First-principles data

Within optB86b-vdW on r2SCAN geometries, W in solid solution in RhAl (space group Pm-3m, No. 221) (element-rich limits at μ_i = μ_i(pure element) or where a vacancy formation energy reaches zero, other compounds neglected) (remark: the same calculation in r2SCAN missed its lab check) is found to have a Q (V_Rh mechanism, equilibrium, Rh-rich, from the most stable site) of 6.45 eV, an equilibrium E_a for Al-vacancy-assisted diffusion from the ground-state site, Rh-rich of 3.11 eV, an equilibrium E_a for Rh-vacancy-assisted diffusion from the ground-state site, Al-rich of 3.62 eV and a Q (V_Al mechanism, equilibrium, Al-rich, from the most stable site) of 7.20 eV.